DFT results

Rb$_2$MnP$_2$S$_6$ (P2$_1$/c, #14) by r2SCAN+rVV10 and HSE06 => static relative permittivity 7.9
FeGeSbO$_6$ (P$\bar{3}$1c, #163) by r2SCAN+U and HSE06 => static relative permittivity 16.6
wurtzite CuI by r2SCAN+rVV10 => ω$_{max}$ 160 cm⁻¹, highest LO phonon frequency at Γ 156 cm⁻¹, first moment of the normalized phonon density of states 106 cm⁻¹, Debye temperature Θ$_D$ based on the mean phonon frequency ⟨ω⟩ 203 K, largest phonon DOS gap 0 cm⁻¹, ZPE 19.7 meV atom⁻¹; vs measured: CuI (zincblende, F-43m): zone-centre LO phonon = 151 cm⁻¹ (40 K), Debye temperature = 181 K
AgGa3As2Se2 (P-4m2) by DFT-r2SCAN => electronic contribution to the dielectric constant 9.89, ionic dielectric constant ε$_{ion}$ 2.58, refr. index 3.15, n$_{max}$ − n$_{min}$ 0.102, normal-incidence reflectivity from ε$_∞$ 0.268, high-frequency polarizability α$_∞$ 34.1 Å³ per formula unit
SrIr$_2$ (Fd$\bar{3}$m, #227) by DFT-r2SCAN => F$_{vib}$(50 K) 20 meV atom⁻¹, F$_{vib}$(100 K) 13 meV atom⁻¹, F$_{vib}$(200 K) -14 meV atom⁻¹, F$_{vib}$(298 K) -53 meV atom⁻¹, F$_{vib}$(600 K) -216 meV atom⁻¹, F$_{vib}$(1000 K) -493 meV atom⁻¹
CrAsTe (Pca21), at 300 K by DFT-r2SCAN => frequency at which the normalised accumulated lattice thermal conductivity reaches 50% 60 cm⁻¹, frequency at which the normalised accumulated lattice thermal conductivity reaches 90% 89 cm⁻¹
Zn$_2$Al$_3$CrO$_8$ (R$\bar{3}$m, #166), 600 K by r2SCAN+U => median mean free path of heat-carrying phonons 48 nm, median velocity of the phonons responsible for heat conduction 4.4 km s⁻¹, median τ$_{ph}$ (heat carriers) 9.4 ps
half-Heusler LuNiBi, 300 K by DFT-r2SCAN => κ$_L$ 13 W m⁻¹ K⁻¹, phonon thermal conductivity of the isotopically pure crystal 13 W m⁻¹ K⁻¹, lattice thermal conductivity at a grain size of 100 nm 7.5 W m⁻¹ K⁻¹, phononic thermal diffusivity 7.0 mm²/s, C$_V$/V 1.88 MJ/(m³ K), heat-capacity-weighted anharmonic phonon linewidth as a percentage of frequency 0.79